Calculated properties

Formula  Symmetry  Case  Theory  Result
CaSiF6  R-3  -  PET-MAD-S 1.6 (machine-learned potential)  minimum optical phonon frequency ω_min at the Γ point (imaginary modes negative) 97.09 cm-1
GaSb  Pa-3  +1.6% biaxial strain in the (111) plane  WC  density of electronic states g(E) within roughly 0.4 eV on either side of the Fermi level 0.190 states/eV per atom